| Formula | System | Theory | Remark | Rh 3d5/2 BE (vs. E_F, one-point calibration to experiment) [eV] | Rh 3d5/2 CLS relative to the substrate component [eV] |
|---|---|---|---|---|---|
| bare (111)-oriented rhodium surface | surface Rh atom (bonded to 9 Rh, and to Al of the adsorbate; level with the adsorbate-free surface's top heavy atom) beside reacted AlHMe2 (split into C2H6Al (on Rh) and H (on Rh)), adsorbate coverage of 1.01 per nm² | PBEsol ΔSCF on r2SCAN+rVV10 geometries | its lab check passed, but had no case like this; other products may be lower | 306.81 | -0.41 |